ScTiAg4 (space group #123) by HSE06 -> density of states within about 0.4 eV of the Fermi level 0.315 states/eV per atom, spin polarisation near the Fermi level 3.03 %, largest spin moment on one atom 0.979 μB
FeIrGa (space group P-62m), neutral Fe vacancy, 27-atom cell by r2SCAN -> density of states within about 0.4 eV of the Fermi level 0.414 states/eV per atom, spin polarisation near the Fermi level -15.52 %, net spin moment of the cell 27.43 μB, largest spin moment on one atom 3.266 μB
Sr2Pd3ZnSi4 (space group #115) by HISS -> density of states within about 0.4 eV of the Fermi level 0.309 states/eV per atom
Sc3Pt2Sn3 (space group #157), point defect Sc_Sn^{×}, 24-atom host supercell by BEEF-vdW -> density of states within about 0.4 eV of the Fermi level 0.538 states/eV per atom
Cr9CoIr2 (space group #71) by r2SCAN (remark: doubtful: it relaxed to a cell whose proportions differ from the given one's by over 8%) -> density of states within about 0.4 eV of the Fermi level 0.790 states/eV per atom, spin polarisation near the Fermi level 49.26 %, largest spin moment on one atom 2.891 μB, energy of mixing from Cr3Ir and Cr3Co in the Immm structure -136.9 meV/atom
hexagonal MgB2 by OFR2 -> density of states within about 0.4 eV of the Fermi level 0.225 states/eV per atom
Mg3PtGa3Ge2 (space group P-62m), As substituting for Ge, 25% As by vdW-DF-C09 -> density of states within about 0.4 eV of the Fermi level 0.227 states/eV per atom
Au2Ag3 (space group #139), point defect Pt_Ag (next to 4 Ag and 8 Au), 1 out of 15 by vdW-DF-cx -> density of states within about 0.4 eV of the Fermi level 0.263 states/eV per atom
SrMg2Zn9 (space group #12), point defect He_i^{×}, 36-atom host supercell by r2SCAN -> density of states within about 0.4 eV of the Fermi level 0.272 states/eV per atom
WVO4 (space group #60) by MS1 (remark: not the ground state) -> density of states within about 0.4 eV of the Fermi level 0.378 states/eV per atom, spin polarisation near the Fermi level 44.51 %, largest spin moment on one atom 2.103 μB
MgTiIrPt (space group #119) by HSE06 -> density of states within about 0.4 eV of the Fermi level 0.221 states/eV per atom
Ta2Pt9Al (space group #123), point defect Nb_Ta, 1 out of 4 by r2SCAN -> density of states within about 0.4 eV of the Fermi level 0.604 states/eV per atom
YRuGa5 (space group P4/mmm), Ag substituting for Ru, 1 in 4 by r²SCAN-L -> density of states within about 0.4 eV of the Fermi level 0.331 states/eV per atom
9R-BaRuO3, point defect Co_Ru (site 1 of 2), x_Co = 11.1% by PBEsol -> density of states within about 0.4 eV of the Fermi level 0.587 states/eV per atom
MnCu2Ge (space group #63) by HSE06 -> density of states within about 0.4 eV of the Fermi level 0.258 states/eV per atom, spin polarisation near the Fermi level -18.43 %, largest spin moment on one atom 4.253 μB, energy of mixing from Mn3Ge and Cu3Ge in the P63/mmc structure -56.06 meV/atom
MnCu2Ga (space group #123), point defect Pb_Ga, 1 out of 8 by PBEsol -> density of states within about 0.4 eV of the Fermi level 0.430 states/eV per atom, net spin moment of the cell 0.081 μB, largest spin moment on one atom 2.906 μB
LiCo6Ge6 (space group #162) by r2SCAN -> density of states within about 0.4 eV of the Fermi level 0.712 states/eV per atom
Mg2La3Al7 (space group R-3m), Zn substituting for Al (7-fold site), 1 in 28 by r²SCAN+D3(BJ) -> density of states within about 0.4 eV of the Fermi level 0.387 states/eV per atom
Ta2Co (space group #140), point defect Al_Co, 1 out of 8 by HSE06 (remark: doubtful: the average over energy may be far from the value at the Fermi level itself, and can even change the other way) -> density of states within about 0.4 eV of the Fermi level 0.667 states/eV per atom
Sr9In3O2 (space group #147), point defect Pb_In (site 1 of 2), 1 out of 9 by HSE06 -> density of states within about 0.4 eV of the Fermi level 0.653 states/eV per atom
Hf3ZrO (space group #221) by r2SCAN -> density of states within about 0.4 eV of the Fermi level 0.677 states/eV per atom
CaSc2Pt3 (space group #123) by WC -> density of states within about 0.4 eV of the Fermi level 0.508 states/eV per atom
Pt7In (space group #225), point defect Cd_In, 1 out of 8 by HISS -> density of states within about 0.4 eV of the Fermi level 0.855 states/eV per atom
HfZr9Ga6O2 (space group #1), two solute atoms far from each other by r2SCAN -> density of states within about 0.4 eV of the Fermi level 0.541 states/eV per atom, interaction energy of the pair (negative for attraction) -0.181 eV